Simulation summary

Calculations on the (111) surface of Hf2WSi2 (space group P4/mbm) with r²SCAN yield a work function φ of 4.32 eV.
Calculations on the (0001) face of SrSnAs2 (space group R-3m) with r2SCAN+rVV10 yield a work function φ of 4.01 eV.
With r2SCAN+rVV10, we obtain for the (10-14) surface of BaHfAs2 (space group R-3m) a work function φ of 3.51 eV.
Calculations on the (001) face of La3Pd4Sb4 (space group Immm) with r²SCAN yield a work function φ of 2.99 eV.
Calculations on the (310) surface of Na14Li (space group P42/mnm) with r²SCAN yield a work function φ of 2.79 eV.
Calculations on the (116) face of TiAl2 (space group I4_1/amd) with r²SCAN yield a work function φ of 4.49 eV.
Calculations on the (111) face of alpha-Ce with r²SCAN yield a work function φ of 3.28 eV. Experiment gives Ce (fcc, Fm-3m) a work function of 2.84 eV.
Calculations on the (311) surface of PdPbSn (space group Cmce) with r²SCAN yield a work function φ of 4.14 eV.
With r²SCAN, we obtain for the (101) face of NaFePt2 (space group Pnma) a work function φ of 3.25 eV.
With r²SCAN, we obtain for the (101) surface of MnNiSi (space group Pnma) a work function φ of 4.35 eV.
Calculations on the (213) surface of PtAg3 (space group I4/mmm) with r²SCAN yield a work function φ of 4.57 eV.
With r²SCAN, we obtain for the (001) face of Hf3Ru2Pb2 (space group I4/mmm) a work function φ of 4.68 eV.